Task: estimate the LDA+U result for a (10-10) film of BaSr (about 11 Å thick).
Answer: work function φ 2.58 eV

Q: What does PET-MAD-S 1.6 (machine-learned potential) give for hexagonal AuMg₃Pd₂Y₃ (P-62m)?
A: The elastic stiffness coefficient c44 is 38.48 GPa, the Poisson's ratio (Hill) is 0.358, the polycrystalline longitudinal sound velocity is 3.921 km/s, the transverse sound velocity v_t of the polycrystalline aggregate is 1.846 km/s and the Debye temperature Θ_D from the average sound velocity is 220.4 K.

Q: What does MACE-MPA-0 (machine-learned potential) give for ScTaO4 (P21)?
A: The lowest optical phonon frequency at Γ (imaginary shown as negative) is 105.2 1/cm.

Task: estimate the r²SCAN result for a calcium dopant on a niobium site in ferroelectric LiNbO₃ (1-in-8 replacement).
Answer: M_tot per cell 3 Bohr magnetons and highest spin moment of any atom 0.680 Bohr magnetons

Task: estimate the N12-SX result for monoclinic Ag₂F₁₀MgZn₃ (Cm).
Answer: theoretical bandgap 3.45 eV

Q: What does r²SCAN give for a neutral Sc-on-Mg antisite in Mg2ScZn9 (C2/m) (36-atom cell)?
A: The average displacement of first-nearest-neighbor atoms away from the defect site is -0.020 angstrom and the maximum host-atom displacement is 0.094 angstrom.

Q: What does GGA-PBEsol give for C substituting for N in Y2InN (R-3m) (1 in 7)?
A: The N(E) within ~0.4 eV of E_F is 0.593 states/eV per atom.

Task: estimate the LDA (VWN) result for the (0001) face of rhombohedral Al₄CoPt₂ (R-3m) (film thickness 6.8 Å) (remark: doubtful: the average over energy may be far from the value at the Fermi level itself, and can even change the other way).
Answer: N(E) within ~0.2 eV of E_F 0.211 states/eV per atom

Q: What does BEEF-vdW give for FeNb2S6 (Cm)?
A: The formation energy from the elements is -0.90 eV/atom.

Q: What does GGA-PBEsol give for a titanium dopant on a scandium site (12-fold site) in hexagonal Sc₆Te₂Zn (P-62m) (1-in-18 replacement)?
A: The N(E) within ~0.4 eV of E_F is 1.121 states/eV per atom.

Q: What does HSE give for the (010) face of monoclinic AgBi₂ClSe₃ (P2₁/m) (film thickness 8.2 Å)?
A: The ionization potential (IP) is 5.63 eV.

Task: estimate the HSEsol result for the neutral carbon vacancy in tetragonal CIn₂Ir₂Ni₄ (P4/mmm) (36-atom simulation cell).
Answer: N(E) within ~0.4 eV of E_F 0.364 states/eV per atom

Task: estimate the r²SCAN+SOC result for SrMg2YAu4 (R-3m).
Answer: N(E) within ~0.4 eV of E_F 0.452 states/eV per atom

Q: What does rVV10 give for an indium dopant on a tin site in monoclinic Br₆SnZr (C2/m) (1-in-4 replacement)?
A: The theoretical gap between the highest occupied and lowest unoccupied levels is 0.017 eV.

Q: What does GGA-PBEsol give for a cobalt dopant on a chromium site in triclinic C₃Cr₂Hf₂ (P-1) (1-in-10 replacement)?
A: The lattice parameter a is 3.083 angstrom, the b-axis length is 5.181 angstrom, the c-axis lattice parameter is 5.529 angstrom, the average nearest-neighbor distance at the 4-coordinate dopant site is 1.967 angstrom and the change in cell volume per atom is -0.220 %.

Task: estimate the r²SCAN result for the (100) face of tetragonal Sb₅ScY₄ (I4/m) (film thickness 14.4 Å).
Answer: average nearest-neighbor distance 2.984 angstrom, height difference between the highest and lowest nuclei in the film 14.02 angstrom and min. internuclear distance 2.841 angstrom

Q: What does GGA-PBEsol give for the (001) face of orthorhombic O₃SnSr (Pnma) (film thickness 5.7 Å)?
A: The electron affinity χ is 2.98 eV.

Q: What does r²SCAN give for the neutral indium vacancy (next to 2 As and 2 S) in tetragonal AgAs₂In₃S₂ (P-4m2) (32-atom simulation cell)?
A: The average displacement of first-nearest-neighbor atoms away from the defect site is -0.195 angstrom and the maximum host-atom displacement is 0.341 angstrom.

Q: What does r²SCAN give for ZrO2 (Pbcn)?
A: The formation energy from the elements is -3.71 eV/atom.
Experiment gives ZrO2 (phase not stated) a formation enthalpy of -1090 kJ/mol (298 K).

Task: estimate the r²SCAN result for a carbon dopant on a selenium site (6-fold site) in hexagonal Se₄Ti₃ (P6₃/m) (1-in-16 replacement) (remark: doubtful: the average over energy may be far from the value at the Fermi level itself, and can even change the other way).
Answer: N(E) within ~0.4 eV of E_F 0.600 states/eV per atom

Q: What does PET-OMAD-S (machine-learned potential) give for orthorhombic MoPd₂Si₃ (Pmc2₁)?
A: The mean atomic volume is 14.3 Å3/atom.

Task: estimate the r²SCAN+SOC result for the (110) face of tetragonal SZr₃ (I-4) (film thickness 15.2 Å).
Answer: work function φ 3.19 eV

Task: estimate the SevenNet-l3i5+D3(BJ) (machine-learned potential) result for orthorhombic FGaSe (Pnnm).
Answer: bulk modulus B 28 GPa

Q: What does BLYP give for the (10-11) face of hexagonal close-packed Al (film thickness 15.3 Å)?
A: The work function φ is 3.49 eV.
In the lab, Al (Fm-3m) shows a work function of 4.28 eV (clean metal electrode).

Task: estimate the HSE12s result for a (001) slab of Cr₂O₆Te (~9 Å thick).
Answer: highest spin moment of any atom 2.607 Bohr magnetons

Task: estimate the r²SCAN result for rhombohedral O₃W₂ (R-3c).
Answer: formation energy from the elements -1.66 eV/atom

Q: What does r²SCAN give for cubic FeMnRhSi (F-43m)?
A: The N(E) within ~0.4 eV of E_F is 0.598 states/eV per atom, the spin polarization around the Fermi energy is 74.60 % and the highest spin moment of any atom is 3.221 Bohr magnetons.

Q: What does r²SCAN give for Ni substituting for Ru in TaMoRu3Pt3 (P-6m2) (1 in 9)?
A: The N(E) within ~0.4 eV of E_F is 0.603 states/eV per atom.

Task: estimate the r²SCAN+SOC result for orthorhombic IrV₅ (Cmmm).
Answer: formation energy from the elements -0.36 eV/atom

Q: What does r²SCAN+SOC give for a lithium dopant on a zinc site (site 5 of 7) in triclinic HfMgZn₁₁ (P-1) (1-in-22 replacement)?
A: The N(E) within ~0.4 eV of E_F is 0.232 states/eV per atom.

Q: What does r²SCAN give for a neutral rhodium antisite on the gold site (next to 2 Au and 6 Bi) in monoclinic Au₂Bi₄Rh (C2/m) (28-atom cell, μ_i = μ_i(pure element))?
A: The defect formation energy is 0.11 eV.

Task: estimate the GGA-PBEsol result for a neutral scandium interstitial in cubic OScY₃ (Pm-3m) (35-atom cell, μ_i = μ_i(pure element)).
Answer: defect formation energy 3.29 eV